Simulation summary

With DFT (r2SCAN), we obtain for an O atom (bonded to 2 In and 2 Zn; to 3 In and 1 Zn without the defect; 3.96 Å from the defect) at an O vacancy holding two H (charge 0; as two H on metals; the missing O was bonded to 2 In and 1 Ga; nearest metals Ga at 1.8 Å, In at 2.3 Å, Zn at 2.8 Å, In at 2.9 Å and Zn at 3.5 Å) in InGaZnO4 quenched into the amorphous state at 270 K ps⁻¹ (remark: such values missed their lab check; a learned potential made the glass; includes a lasting rearrangement of the glass) an oxygen-17 quadrupolar coupling C_Q of -3.01 MHz and an EFG asymmetry parameter η of 0.33.